{"compound": "Ag2NiO2", "space_group": "R-3m", "method": "PBEsol", "remark": "the magnetic order is undecided", "net magnetization [μB per atom]": 0.09}
{"compound": "chromyl fluoride", "space_group": "Fmm2", "method": "r²SCAN+rVV10", "formation energy per atom [eV/atom]": -2.04}
{"compound": "Bi4GeTe7", "space_group": "P-3m1", "method": "r²SCAN+rVV10", "net magnetization [μB per atom]": 0.00}
{"compound": "NaRhO2", "space_group": "Fd-3m", "system": "ion: Na, by: vacancy", "method": "the learned potential PET-MAD (on structures that it relaxed and DFT didn't)", "Na vacancy migration barrier from a machine-learned potential [eV]": 1.07, "Na vacancy migration barrier for 3D diffusion (machine-learning potential) [eV]": 1.07}
{"compound": "NaAsTe2", "space_group": "Cc", "method": "r²SCAN", "ρ [g/cc]": 4.47, "ΔE vs. competing phases [meV atom⁻¹]": 17, "atomisation energy per atom [eV/atom]": 2.56}
{"compound": "Y3CuGeSe7", "space_group": "P63", "method": "HSE06", "atomic volume [Å³ per atom]": 23.3}
{"compound": "CaPtHg2", "space_group": "Cmcm", "method": "r²SCAN", "formation energy per atom [eV/atom]": -0.58}
{"compound": "TiMoGa", "space_group": "P63/mmc", "system": "no spin", "method": "r²SCAN", "atomic volume [Å³ per atom]": 15.2}
{"compound": "Sr2Ca3N6", "space_group": "C2/m", "method": "r²SCAN", "largest atomic magnetic moment [Bohr magnetons]": 0.08, "magnetic polarization J [T]": 0.05, "absolute spin polarisation at the Fermi level [%]": 45, "lowest energy among non-FM spin configurations, referenced to FM [meV per magnetic atom]": 1}
{"compound": "Li2CoH4", "space_group": "I4/mmm", "method": "r²SCAN", "formation energy per atom [eV/atom]": -0.34}
{"compound": "RhAsP", "space_group": "P21/c", "method": "r²SCAN", "formation energy per atom [eV/atom]": -0.67}
{"compound": "manganese(II) oxide", "space_group": "Pmn21", "method": "r²SCAN+U", "formation energy per atom [eV/atom]": -1.95, "experiment": "MnO (manganosite, Fm-3m): formation enthalpy -92 kcal/mol (298 K)"}